Computed values

Calculations on a C atom (in a molecule with no bond to the surface; bonded to 3 H and C; C-C 1.53 Å) of intact adsorbed 2,2,6,6-tetramethyl-3,5-heptanedione (enol) on α-cristobalite SiO2(101) with 2.4 OSiMe3 and 2.4 OH per nm² (coverage 0.61 per nm²) with r²SCAN ΔSCF on r²SCAN+rVV10 geometries (remark: its lab check passed, but had no case like this; one of several forms of this termination) yield a binding energy Eb of the carbon 1s level with respect to the vacuum level of the surface without adsorbates (calibrated to one measured line) of 289.48 eV.
Calculations on the etch step *AlF2 + HCl(g) → *AlF2-Cl + H (on 1 O) (HCl splitting its H-Cl bond) on fluorinated α-Al₂O₃(0001) with 5.1 terminal and 5.1 bridging F per nm² (1.37 nm² surface cell) with RPBE//r²SCAN+rVV10 (remark: not checked against measurements) yield an E_act (adsorbed reactants → TS) of 0.75 eV, a transition-state energy relative to the separated reactants of 0.89 eV, a reverse barrier height of 0.70 eV and an overall reaction barrier, taken as the greatest climb from any state to one after it of 0.89 eV.
Calculations on Cl_O in amorphous In-Zn oxide (In:Zn = 2:1) (site average) with DFT-HSE06 (remark: a learned potential made the glass; not checked against measurements; only 4 of 8 sites gave a value; a lower hop is often missed; one hop doesn't show how mobile it is; the sites that gave a value needn't be typical) yield a minimum migration barrier for a single Cl hop in the +1 charge state of 1.58 eV.
Calculations on a Zn substitutional on Y in cubic yttrium(III) oxide (space group #206) (Y site type: 6 × O at mean 2.28 Å, spin polarization 2 μB at q = +1 and 1 μB at q = 0) with DD-r²SCAN (remark: the same atoms are lower as another defect; the host also self-traps holes; such barriers missed their lab check, and real ones can be far lower) yield a non-radiative hole-capture barrier by Marcus theory, starting from charge state 0 of 0.02 eV.
Calculations on gaseous Fe(acac)3 (name: tris(acetylacetonato)iron) with ωB97X-D3(BJ) yield a Hirshfeld charge of the iron atom of 0.58 e, a least positive Hirshfeld charge on one acetylacetonato ligand of -0.20 e, a most positive Hirshfeld charge on one acetylacetonato ligand of -0.18 e, an unpaired spin population on iron from Hirshfeld analysis of 4.25, a lowest Hirshfeld spin population on one acetylacetonato ligand of 0.25 and a highest Hirshfeld spin population on one acetylacetonato ligand of 0.26.
With DFT-r2SCAN, we obtain for a Ta interstitial in ordered Ga₀.₈₇₅Al₀.₁₂₅As (space group #216) (ordered alloy) a nearest-neighbour distance dNN of Ta (neighbour: Ga), charge +2 of 2.66 angstrom, a nearest-neighbour distance dNN of Ta (neighbour: Ga), charge +1 of 2.53 angstrom and a nearest-neighbour distance dNN of Ta (neighbour: Ga), charge 0 of 2.51 angstrom.
Calculations on H–H bond breaking (H₂* → 2 H*) on Rh(211) at an acac precoverage of 2.2 per nm² (1.78 nm² cell, acac: acetylacetonate) with rev-vdW-DF2 (remark: not checked against measurements; it may split as it lands) yield a ΔrE for separately adsorbed species of -0.64 eV.
With HISS, we obtain for an N dangling bond (backed by two Al and one Ga) near the interface of SiO2 on the polar faces of Al0.25Ga0.75N (0.8 Å into the Al0.25Ga0.75N from interface 2, the N face, (000-1), of Al0.25Ga0.75N against SiO2, total charge 0, reaction: N-H → bare N + H on a nearby anion) (remark: one path at one site in one model; not checked against measurements) an Ea (forward) of 1.26 eV.